First-principles data

Formula	Case	Method	Remark	s contribution to the local spin moment in the PAW sphere [electrons]	Spin-up minus spin-down p occupancy of the atom's PAW sphere [electrons]
InGaZnO₄ in the amorphous phase	O atom (neighbours Zn at 1.90 Å (which has 4 O), Zn at 1.95 Å (3 O), Zn at 2.00 Å (4 O), Zn at 2.09 Å (5 O); 3.51 Å from the defect) at an O vacancy (charge +1; the missing O was bonded to 2 Ga and 1 Zn; nearest metals Ga at 2.3 Å, Zn at 2.7 Å, Ga at 3.2 Å, Ga at 3.3 Å and Zn at 3.5 Å)	HSE06 on r2SCAN geometries	a learned potential made the glass; this form is never the stable one in HSE06	0.005	0.060